DFT results

Compound & Space group & Method & Result \\
\hline
tetragonal Ca$_{2}$AgZn$_{3}$Ge$_{4}$ & P-4m2, tetragonal & DFT-r2SCAN & crystal density 5.75 g/cm³ \\
monoclinic CsPuCl$_{5}$ & C2/c, monoclinic & r2SCAN+rVV10 & theoretical E$_{g}$ 0.96 eV \\
cubic Lu$_{2}$Ru$_{2}$O$_{7}$ & Fd-3m, cubic & DFT-HSE06 & theoretical E$_{g}$ 1.56 eV \\
trigonal Sb$_{2}$Se & P-3m1, trigonal & DFT-HSE06 & theoretical band gap with SOC 0.07 eV \\
triclinic C$_{18}$H$_{16}$N$_{2}$O & P-1, triclinic & r2SCAN+rVV10 & energy above the convex hull 209 meV atom⁻¹; cohesion energy 5.12 eV per atom; crystal density 1.39 g/cm³ \\
La2Pd3AgZn4 & P-4m2 & DFT-r2SCAN & ε$_{1}$ at 633 nm -6.5; ε$_{2}$ at 633 nm 11 \\
orthorhombic Sr$_{12}$Zn$_{5}$In & Immm, orthorhombic & DFT-r2SCAN & modulus of rigidity (G) 11.8 GPa; modulus of elasticity in tension 29.4 GPa; ν 0.25; crystal density 3.58 g/cm³; bulk modulus 19.5 GPa; universal anisotropic index 0.04 \\
tetragonal TaFeRu$_{2}$ & P4/mmm, tetragonal & DFT-r2SCAN & mean Bader basin volume V$_{Bader}$ of Ta 12.7 Å³; mean Bader basin volume V$_{Bader}$ of Fe 11.0 Å³; mean Bader basin volume V$_{Bader}$ of Ru 17.3 Å³ \\